First-principles data

Task: estimate the PBEsol (partly with r2SCAN force constants) + T-matrix and Boltzmann transport result for interstitial Ni in bixbyite In2O3 (Ia-3) (charge +2, 2 unpaired electrons, no free-carrier scattering) (remark: the same calculation in r2SCAN missed its lab check on dopants that give free carriers; the defect's scattering is probably a little low; leaves out scattering by the defect's spin or reorientation).
Answer: defect concentration for a 10% reduction in lattice thermal conductivity at room temperature 4.5e+19 cm⁻³ and defect concentration for a 50% reduction in lattice thermal conductivity at room temperature 9.4e+20 cm⁻³

Task: estimate the DFT-r2SCAN result for interstitial F in tetragonal Nb4N3 (I4/mmm) (another low site, F next to 6 Nb and 12 N, 2.07 Å from the nearest ideal Nb site) (remark: rough, from a coarse k-mesh).
Answer: relaxation volume 7.3 Å^3

Q: What does PBEsol ΔSCF on HSE06 geometries give for a Zn atom (bonded to 3 O at 1.90 to 2.11 Å and 1 N at 1.96 Å; bonded to the added N; 1.3 Å into the amorphous InGaZnO4 from the interface) at an O vacancy with added N (charge +1; 2.2 Å into the amorphous InGaZnO4 from the interface) in a stack of SiO2 on InGaZnO4 (both amorphous, model 2) (remark: atoms' shifts narrowly missed their lab check; one small model of the interface; includes a wider rearrangement of the stack; atoms move off their sites)?
A: The zinc 2p binding energy minus its average over the interior of the amorphous InGaZnO4 lacking the defect is 0.49 eV, the initial-state Zn 2p CLS vs. the mean line of the defect-free a-InGaZnO4 interior is 0.52 eV and the final-state contribution to the Zn 2p core-level shift relative to the mean line inside defect-free amorphous InGaZnO4 is -0.03 eV.

Q: What does HSE06 at r2SCAN's lattice give for N on O's site next to Sr on Hf's site in HfO2 (Pca21) (charge +2, at a 3-fold site of O, C1 symmetry, local vibrational mode: the highest of 2) (remark: its lab check passed, but had no case like this)?
A: The harmonic wavenumber is 1203 cm^-1.

Task: estimate the rev-vdW-DF2 result for the band of the antisymmetric C-H stretch of CH3 bonded to N (4 modes per cell) at the reacting site after the step SiMe3(NMe2) → SiMe3* + NMe2* on uncovered GaN(10-10) (1.0 nm² cell) (remark: not checked against measurements; the product may have lower forms).
Answer: infrared band strength per cell for out-of-plane polarisation 56 km/mol

Task: estimate the RPBE result for volume diffusion of tantalum in molybdenum (remark: the same calculation in r2SCAN missed its lab check).
Answer: energy difference between substitutional Ta and the most stable state of Ta there 0.00 eV and substitutional tantalum–molybdenum vacancy pair energy relative to the most stable tantalum state there 2.76 eV

Task: estimate the harmonic transition-state theory on RPBE//rev-vdW-DF2 result for the surface reaction Ir(acac)3(ads) → Ir(acac)2(ads) + acac(ads) on Ir(111) at an initial Zn coverage of 15.5 nm⁻² (1.61 nm² cell, acac: acetylacetonate) (remark: may be too fast, as any rise to the separated fragments isn't counted; the reactant is unbound in this method, so this means little).
Answer: log10 of the forward rate coefficient in s⁻¹ at 200 °C -24.8, log10 of the forward rate coefficient in s⁻¹ at 300 °C -18.4 and log10 of the forward rate coefficient in s⁻¹ at 400 °C -13.9

Task: estimate the transition-state theory with Eckart tunneling on ωB97M-V//ωB97X-D3(BJ) result for the gas-phase reaction CoCp2 + Si(OCH3)(OSiH3)3 → Co(CH3O)Cp + Si(OSiH3)3(cyclo[CHCHCHCHCH]) (second reactant: a molecular model of a methoxy group; surface modeled: silica) (remark: not checked against measurements; another of the model's groups binds in the highest saddle, which may lie too low; needs a change of spin, so may be far slower; another path, which needs no crossing of spins, may set the rate).
Answer: lg(k/cm³ molecule⁻¹ s⁻¹) for reaction on the quartet spin surface at 100 °C and p → ∞ -33.6, lg(k/cm³ molecule⁻¹ s⁻¹) for reaction on the quartet spin surface at 200 °C and p → ∞ -30.0, lg(k/cm³ molecule⁻¹ s⁻¹) for reaction on the quartet spin surface at 300 °C and p → ∞ -27.5 and lg(k/cm³ molecule⁻¹ s⁻¹) for reaction on the quartet spin surface at 400 °C and p → ∞ -25.8

Q: What does r2SCAN on HSE06 geometries give for the Li-vacancy pair (Li_{Zn}–v_{O}) in zinc(II) oxide (charge 0, spin 1/2, about Cs symmetry, nucleus: O with 4 Zn at 1.95 to 1.99 Å, 1.95 Å from the atom with the most spin, mean of 2 alike) (remark: this charge is never the stable one; in a test radical the isotropic part was over 25% off the all-electron value)?
A: The Fermi contact hyperfine coupling a_iso of ¹⁷O is -19.1 MHz and the axial component of the ¹⁷O hyperfine tensor, (A∥ − A_iso)/2 is -3.87 MHz.

Q: What does transition-state theory on rev-vdW-DF2//r2SCAN+rVV10 give for the ligand transfer Cl* + Hacac → acac* + HCl, which hands acac to the added Co atom (originally bonded to 4 Cl) on CoCl2(10-14) with one added CoCl2 unit (1.49 nm² cell) (remark: r2SCAN+rVV10 missed its lab check on barriers; a higher saddle may lie on the way)?
A: The log10 r (r in s⁻¹ per free site) from the gas phase at 1 Torr, 250 °C is 3.8, the log10 r (r in s⁻¹ per free site) from the gas phase at 1 Torr, 350 °C is 3.1, the common logarithm of the elementary-step rate constant in s⁻¹ at 150 °C, referenced to the adsorbed state is 4.2, the common logarithm of the elementary-step rate constant in s⁻¹ at 250 °C, referenced to the adsorbed state is 5.8 and the common logarithm of the elementary-step rate constant in s⁻¹ at 350 °C, referenced to the adsorbed state is 6.8.

Task: estimate the optB86b-vdW on r2SCAN geometries result for substitutional Fe on the C site in hexagonal tungsten monocarbide (P-6m2) (remark: not checked against measurements).
Answer: dissolution energy of Fe with bulk Fe and diamond as reference states 6.30 eV

Q: What does DFT-r2SCAN give for Cr on Hf's site in HfZrO4 (Pc) (net spin 3 μB at charge -1 and 4 μB at charge -2) (remark: the host also self-traps holes; from an extrapolated curve; such barriers missed their lab check, and real ones can be far lower)?
A: The Marcus barrier for hole capture in charge state -2 is 1.46 eV.